Calculated properties

* FeCo2Ga (Fm-3m), +2.4% biaxial strain in the (001) plane: r²SCAN mean density of states in a window of roughly ±0.2 eV centred on E_F 0.466 states/eV per atom, avg. Fermi velocity v_F 4.391 10⁵ m/s, spin polarization around the Fermi energy -21.50 %, maximum site-projected spin moment 2.980 Bohr magnetons, energy relative to the unstrained structure 10.34 meV atom⁻¹, mean in-plane normal stress in the tension-positive convention 5.705 GPa
* AlCaGaLa (F-43m): LAK mean density of states in a window of roughly ±0.2 eV centred on E_F 0.621 states/eV per atom, avg. Fermi velocity v_F 5.388 10⁵ m/s
* Mg3IrAu2 (P4/mmm): r2SCAN+D3(BJ)-ATM mean density of states in a window of roughly ±0.2 eV centred on E_F 0.253 states/eV per atom
* V2MoRu (P4/mmm), on the lattice of Nb2MoRu: LAK mean density of states in a window of roughly ±0.2 eV centred on E_F 0.448 states/eV per atom, avg. Fermi velocity v_F 3.802 10⁵ m/s
* tetragonal yttrium dicarbide (I4/mmm), -2% uniaxial strain parallel to [110]: HSE mean density of states in a window of roughly ±0.2 eV centred on E_F 0.222 states/eV per atom, avg. Fermi velocity v_F 10.50 10⁵ m/s, energy relative to the unstrained structure 3.820 meV atom⁻¹, uniaxial stress σ (positive in tension) -4.466 GPa
* SbTe5 (P2/m), +3% equibiaxial strain in (001), other strain components zero: LDA mean density of states in a window of roughly ±0.2 eV centred on E_F 0.506 states/eV per atom, energy relative to the unstrained structure 15.82 meV atom⁻¹, mean in-plane normal stress in the tension-positive convention 2.473 GPa
* CaZnSi (C2/m): WC mean density of states in a window of roughly ±0.2 eV centred on E_F 0.290 states/eV per atom
* VB2 (vanadium diboride) (R-3m): r2SCAN-L mean density of states in a window of roughly ±0.2 eV centred on E_F 0.524 states/eV per atom, avg. Fermi velocity v_F 4.022 10⁵ m/s
* Al2CuNiPt2Ti2 (P-4m2): SG4 mean density of states in a window of roughly ±0.2 eV centred on E_F 0.636 states/eV per atom
* AgCu3MgSn (R3m): r2SCAN+SOC mean density of states in a window of roughly ±0.2 eV centred on E_F 0.151 states/eV per atom
* CHf3Mg (Pm-3m), same cell size and shape as MgTi3C: TM mean density of states in a window of roughly ±0.2 eV centred on E_F 0.386 states/eV per atom
* In3Ir2Mg3Rh (P-62m): GGA-PBEsol mean density of states in a window of roughly ±0.2 eV centred on E_F 0.464 states/eV per atom, polycrystalline shear modulus in the Voigt-Reuss-Hill approximation 45.87 GPa, E_VRH 122.1 GPa, stiffness matrix element C11 203.6 GPa, stiffness matrix element C12 99.79 GPa, stiffness matrix element C13 79.00 GPa
* Ga2Se3 (R-3c): TM mean density of states in a window of roughly ±0.2 eV centred on E_F 0.075 states/eV per atom
* F6HgLiRb (P312), same cell size and shape as KLiHgF6: HSE mean density of states in a window of roughly ±0.2 eV centred on E_F 0.878 states/eV per atom
* BiIn2PdSn (P3m1): WC mean density of states in a window of roughly ±0.2 eV centred on E_F 0.465 states/eV per atom
* FeHfRh2 (P4/mmm): PBEsol+SOC (remark: not the ground state) mean density of states in a window of roughly ±0.2 eV centred on E_F 1.048 states/eV per atom, maximum site-projected spin moment 2.969 Bohr magnetons, largest magnitude of the atomic orbital moment μ_L 0.100 Bohr magnetons
* ZrGe (zirconium monogermanide) (Cmcm), under biaxial strain of +1.5% in the (001) plane: GGA-PBEsol mean density of states in a window of roughly ±0.2 eV centred on E_F 0.333 states/eV per atom, avg. Fermi velocity v_F 4.367 10⁵ m/s, energy relative to the unstrained structure 5.918 meV atom⁻¹, mean in-plane normal stress in the tension-positive convention 3.386 GPa
* AsCu3Se2Te2 (C2), +1% uniaxial strain parallel to [001]: r2SCAN+SOC mean density of states in a window of roughly ±0.2 eV centred on E_F 0.281 states/eV per atom
* CoB (cobalt monoboride) (Pnma), under biaxial strain of +1.6% in the (001) plane: HISS mean density of states in a window of roughly ±0.2 eV centred on E_F 0.072 states/eV per atom, energy relative to the unstrained structure 6.718 meV atom⁻¹, mean in-plane normal stress in the tension-positive convention 8.748 GPa
* Ca3GaZn2 (P4/mmm), under biaxial strain of -0.5% in the (100) plane: HSE mean density of states in a window of roughly ±0.2 eV centred on E_F 0.496 states/eV per atom, energy relative to the unstrained structure 0.275 meV atom⁻¹, mean in-plane normal stress in the tension-positive convention -0.286 GPa
* Ge5Si2Sn (Cmm2), under biaxial strain of +4.5% in the (001) plane: GFN1-xTB (tight binding) mean density of states in a window of roughly ±0.2 eV centred on E_F 0.074 states/eV per atom, energy relative to the unstrained structure 28.59 meV atom⁻¹, mean in-plane normal stress in the tension-positive convention 3.927 GPa
* Fe2NiPt5 (I4/mmm), under biaxial strain of -3.6% in the (001) plane: r²SCAN mean density of states in a window of roughly ±0.2 eV centred on E_F 0.686 states/eV per atom, spin polarization around the Fermi energy -41.29 %, maximum site-projected spin moment 3.482 Bohr magnetons, energy relative to the unstrained structure 40.71 meV atom⁻¹, mean in-plane normal stress in the tension-positive convention -13.77 GPa
* CuMnNi (I4mm): AM05+SOC mean density of states in a window of roughly ±0.2 eV centred on E_F 0.624 states/eV per atom, maximum site-projected spin moment 3.298 Bohr magnetons, largest magnitude of the atomic orbital moment μ_L 0.050 Bohr magnetons
* InLa2Sr (P4/mmm): HISS+SOC (remark: doubtful) mean density of states in a window of roughly ±0.2 eV centred on E_F 1.318 states/eV per atom